Formula & Case & Method & Remark & Result \\
\hline
non-crystalline In–Ga–Zn oxide with [In]:[Ga]:[Zn] = 1:1:2 & O atom (bonded to 2 In and 2 Zn; 3.82 Å from the defect) at interstitial H (charge +1; as a hydroxyl; nearest metals Zn at 2.5 Å, Zn at 2.6 Å, Zn at 2.6 Å, Zn at 2.9 Å and Zn at 3.0 Å) & HSE06 on r²SCAN geometries & such values missed their lab check; a learned potential made the glass; includes a lasting rearrangement of the glass & ¹⁷O quadrupole coupling constant (C_Q) 1.72 MHz \\
non-crystalline In–Ga–Zn oxide with [In]:[Ga]:[Zn] = 5:1:3 & O atom (bonded to 2 In and 2 Zn at 2.00 to 2.21 Å), no defects, quench #4 & HSE06 on r²SCAN geometries & such values missed their lab check; a learned potential made the glass & ¹⁷O quadrupole coupling constant (C_Q) -3.34 MHz \\
non-crystalline In–Ga–Zn oxide with [In]:[Ga]:[Zn] = 3:1:1 & O atom (bonded to 2 In and 1 Ga; 3.91 Å from the defect) at an O vacancy holding one H (charge -1; as H on metal; the missing O was bonded to 2 In and 1 Zn; nearest metals Ga at 1.1 Å, Zn at 1.8 Å, Zn at 2.0 Å, In at 3.3 Å and Zn at 3.4 Å) & LAK on r²SCAN geometries & such values missed their lab check; a learned potential made the glass; it may ionize in a larger cell; metals trap two of the electrons, and in HSE06 such forms are almost never as stable as charge +1 & ¹⁷O quadrupole coupling constant (C_Q) 5.16 MHz \\
InGaZnO$_4$ (amorphous, low density, 5.53 g/cm³) & O atom (bonded to 3 In; 3.34 Å from the defect) at interstitial H (charge -1; as a hydroxyl; nearest metals Ga at 2.3 Å, Zn at 2.6 Å, In at 2.8 Å, In at 2.8 Å and Zn at 2.9 Å) & r2SCAN meta-GGA & such values missed their lab check; a learned potential made the glass; it may ionize in a larger cell; metals trap two of the electrons, and in HSE06 such forms are almost never as stable as charge +1; includes a lasting rearrangement of the glass & ¹⁷O quadrupole coupling constant (C_Q) 3.95 MHz; quadrupole asymmetry parameter η 0.69 \\
glassy In$_2$O$_3$ & O atom (bonded to 4 In at 2.15 to 2.23 Å), no defects, quench #4 & HSE06 on r²SCAN geometries & such values missed their lab check; a learned potential made the glass & ¹⁷O quadrupole coupling constant (C_Q) -2.92 MHz \\
amorphous Ga-Zn oxide (Ga:Zn = 5:1) & O atom (bonded to 3 Ga; 3.42 Å from the defect) (the higher in coupling of 2 such) at an O vacancy holding one H (charge +1; as H on metal; the missing O was bonded to 2 Ga and 1 Zn; nearest metals Ga at 1.9 Å, Ga at 2.0 Å, Ga at 3.2 Å, Ga at 3.3 Å and Zn at 3.5 Å) & r2SCAN meta-GGA & such values missed their lab check; a learned potential made the glass & ¹⁷O quadrupole coupling constant (C_Q) 6.35 MHz; quadrupole asymmetry parameter η 0.28 \\
amorphous Ga2O3 & O atom (bonded to 3 Ga; 3.90 Å from the defect) at an O vacancy (charge +2; the missing O was bonded to 3 Ga; nearest metals Ga at 2.3 Å, Ga at 2.4 Å, Ga at 2.7 Å, Ga at 3.0 Å and Ga at 3.3 Å) & LAK on r²SCAN geometries & such values missed their lab check; a learned potential made the glass & ¹⁷O quadrupole coupling constant (C_Q) -5.43 MHz \\
non-crystalline In–Ga–Zn oxide with [In]:[Ga]:[Zn] = 4:2:3 & O atom (bonded to 3 In and 1 Zn; 2.14 Å from the defect) at interstitial H (charge -1; as a hydroxyl; nearest metals Zn at 2.3 Å, Zn at 2.3 Å, Zn at 2.5 Å, In at 2.7 Å and In at 3.1 Å) & HSE06 on r²SCAN geometries & such values missed their lab check; a learned potential made the glass; it may ionize in a larger cell; metals trap two of the electrons, and in HSE06 such forms are almost never as stable as charge +1 & ¹⁷O quadrupole coupling constant (C_Q) 2.16 MHz \\